Calculated properties

Task: estimate the r2SCAN meta-GGA result for trigonal tantalum tin sulfide (TaSn4S10) [P-3m1].
Answer: electronic density of states near the Fermi level (within about 0.4 eV) 0.160 states/eV per atom